Calculated properties

[HSE06] indium(II) telluride (InTe), neutral Va_Te in a sheet, 36-atom cell, In-rich (remark: doubtful: it includes the strain energy of another functional's geometry): defect formation enthalpy ΔHf = 1.63 eV